Calculated properties

crystal & space group & case & method & remark & result \\
\hline
Mg1 Pb1 S2 & R3m, rhombohedral & at 1.5 GPa & rev-vdW-DF2 & - & volume 27.2 Å³/atom \\
Al5 Ga1 N6 & P3m1, trigonal & - & PET-OMat-S+D3(BJ) (machine-learned potential) & - & formation energy -1.40 eV/atom \\
Ge4SSe3 & Imma & - & GGA-PBEsol & - & formation energy -0.25 eV/atom \\
Co3 Se2 Sn2 & R-3m, rhombohedral & - & GGA-PBE & - & density of states within about 0.2 eV of the Fermi level 0.527 states/eV per atom; spin polarisation near the Fermi level 41.23 %; largest spin moment on one atom 0.300 μB \\
H2 Li2 O1 Se1 & Pm, monoclinic & - & r²SCAN+rVV10 & doubtful & hole mass (harmonic mean over directions) 0.616 m_e \\
Bi1 Ga1 Sn1 Te4 & - & two-dimensional structure, on the lattice of SnBiSbTe4 & r²SCAN & doubtful & work function 4.86 eV \\
Ba1 Hf1 O7 Ti2 & Imma, orthorhombic & - & LDA & - & mean electron effective mass 0.94 m_e \\
Fe2 Pb1 Sn1 & P-6m2, hexagonal & - & GGA-PBEsol & - & formation energy 0.13 eV/atom \\
Al2 Cl8 K1 Tl1 & Cmmm, orthorhombic & - & r²SCAN & doubtful: it includes the strain energy of another functional's geometry & formation energy -1.66 eV/atom \\
As1 Be1 Na1 & F-43m, cubic & - & GGA-PBEsol & - & calculated smallest direct gap 1.669 eV \\
Mg4SiGe & R-3m & +0.8% biaxial strain in the (0001) plane & GGA-PBE & doubtful: the gap is so narrow that the bands may be crossed or inverted & calculated band gap 0.14 eV \\
Co2 Mn1 Ni1 & P4mm, tetragonal & - & GGA-PBE & - & density 8.898 g/cm³; mean distance to the nearest neighbour 2.464 Å; lattice constant a 2.465 Å; lattice constant c 14.22 Å; mean distance from the Ni site to its 8 nearest neighbours 2.483 Å \\